DFT results

crystal	symmetry	case	functional	remark	result
HfTiS4	-	sheet	r²SCAN	-	electron affinity 5.69 eV
Fe6AlGaSi4	P6/mmm, No. 191	-	optPBE-vdW	doubtful: it includes the strain energy of another functional's geometry	formation energy -0.26 eV/atom
Fe5Ni	P-1, No. 2	-	GGA-PBEsol	doubtful: it relaxed to a cell whose proportions differ from the given one's by over 8%	longitudinal speed of sound in a polycrystal 5.764 km/s; transverse speed of sound in a polycrystal 2.961 km/s; elastic Debye temperature 442.6 K
BaTiS4	C2/c	(110) surface, 12.7 Å film	optB86b-vdW	doubtful: it includes the strain energy of another functional's geometry	surface energy 0.39 J/m2
MnAlB	C2/m	(010) surface, 4.4 Å film	HSE	-	largest spin moment on one atom 3.277 μB
Al2WO6(11-20)	P-31m, No. 162	film thickness 9.5 Å	sX-LDA	-	theoretical smallest direct gap 3.748 eV
Sr4Cu4SOSe2F4	I4mm, No. 107	-	HSE	doubtful: the cell and its end members may not have kept one structure	energy of mixing from Sr2Cu2SSeF2 and Sr2Cu2OSeF2 in the P4mm structure 2.947 meV/atom
SrY2F8(001)	C2, No. 5	film thickness 10.3 Å	TM	doubtful: it includes the strain energy of another functional's geometry	surface energy 0.75 J/m2
HfTaSi(001)	I4/mmm, No. 139	film thickness 7.2 Å	vdW-DF-cx	-	work function 3.48 eV
MnGeTe3	R-3, No. 148	nanosheet, 2-layer stack	LDA	-	density of states within about 0.2 eV of the Fermi level 0.605 states/eV per atom; spin polarisation near the Fermi level 46.60 %; largest spin moment on one atom 3.576 μB
NaAlSe2(001)	C2/m, No. 12	film thickness 16.9 Å	HISS	doubtful: it includes the strain energy of another functional's geometry	surface energy 0.48 J/m2
Pb3SnSe4	C2/m	(010) surface, 4.3 Å film	r²SCAN	-	mean distance to the nearest neighbour 2.794 Å; distance between the film's outermost nuclei 2.151 Å; shortest distance between two atoms 2.734 Å
Ga2Te4Se	C2/m, No. 12	-	rVV10	-	theoretical band gap 0.29 eV
BeSe	-	nanosheet	HSE	-	ionization potential 6.34 eV
CaCo4In6	I-42m, No. 121	-	HSE	doubtful: it includes the strain energy of another functional's geometry	formation energy -0.14 eV/atom
NbMo5W	Pm, No. 6	-	PET-MAD-S 1.6 (machine-learned potential)	-	shear modulus (Hill average) 88.21 GPa; Young's modulus (Hill average) 226.9 GPa; highest zone-centre vibration of the computed cell 225.8 cm⁻¹; energy of mixing from NbMo6 and NbW6 in the R-3m structure 8.751 meV/atom; Poisson's ratio (Hill average) 0.286; longitudinal speed of sound in a polycrystal 5.135 km/s